Calculations on the (001) facet of monoclinic titanium trisulfide (P2<sub>1</sub>/m) (2 S termination above Ti, from the bulk band edges) with HSE06 hybrid DFT yield an electron affinity of 4.7 eV.
Calculations on La<sub>Ge</sub> in hexagonal La<sub>3</sub>CuGeS<sub>7</sub> (P6<sub>3</sub>) with HSE06 hybrid DFT yield a transition level above valence band (+1/-1) of 0.62 eV and a transition level below conduction band (+1/-1) of 2.08 eV.
Calculations on N<sub>O</sub> in tetragonal Rb<sub>5</sub>LiO<sub>2</sub>Te (P4/mmm) (at the chemical potential limit most favorable to the defect) with r2SCAN+rVV10 with HSE06 band edges yield a formation energy with Fermi level at valence band top (charge +1) of 2.12 eV, a formation energy with Fermi level at valence band top (charge 0) of 2.81 eV and a formation energy with Fermi level at valence band top (charge -1) of 5.01 eV.
With HSE06 hybrid DFT, we obtain for Ge<sub>As</sub> in monoclinic K<sub>3</sub>BAs<sub>2</sub> (C2/c) (remark: further charges may be stable) a transition level above valence band (0/-1) of 1.08 eV and a transition level below conduction band (0/-1) of 1.02 eV.
Calculations on the (10-11) facet of hexagonal PrNi<sub>5</sub> (P6/mmm) (a half-occupied layer of Ni termination above Ni and PrNi<sub>2</sub>) with r2SCAN meta-GGA yield a surface energy of 2.0 J/m2.
Calculations on Mg<sub>Si</sub> in orthorhombic magnesium orthosilicate (Cmc2<sub>1</sub>) with r2SCAN with HSE06 band edges (remark: further charges may be stable) yield a unpaired electrons (charge -1) of 1 and a unpaired electrons (charge -2) of 0.00.
Calculations on the (10-11) surface of Co3Ga4 (R-3m) (ending in Ga over Co, Ga, Co, Ga and Co) with r2SCAN meta-GGA yield a work function of 4.2 eV.
With r2SCAN meta-GGA, we obtain for the (011) facet of orthorhombic Sc<sub>5</sub>As<sub>2</sub>Se (Pnma) (As termination above Sc) a surface energy of 0.9 J/m2.
Calculations on V<sub>O</sub> in cubic perovskite barium zirconate with r2SCAN with HSE06 band edges (remark: further charges may be stable) yield a transition level above valence band (+2/+1) of 3.37 eV, a transition level below conduction band (+2/+1) of 1.32 eV, a transition level above valence band (+1/0) of 4.27 eV and a transition level below conduction band (+1/0) of 0.42 eV.
Calculations on the (0001) facet of rhombohedral Ba<sub>2</sub>NCl (R-3m) (a half-occupied layer of Cl termination above Ba) with r2SCAN+rVV10 yield an outer atoms move out from slab middle (Cl) of -0.28 Å.
Calculations on N<sub>Se</sub> in orthorhombic Cu<sub>2</sub>HgSiSe<sub>2</sub>S<sub>2</sub> (Fmm2) with r2SCAN with HSE06 band edges (remark: further charges may be stable) yield a transition level above valence band (0/-1) of 0.44 eV and a transition level below conduction band (0/-1) of 0.88 eV.
With HSE06 hybrid DFT, we obtain for V<sub>O</sub> in monoclinic dicalcium hexaborate (P2<sub>1</sub>/c) (crystallographic site 4e, x/a = 0.07, y/b = 0.2, z/c = 0.15) a transition level above valence band (+2/0) of 3.84 eV and a transition level below conduction band (+2/0) of 3.68 eV.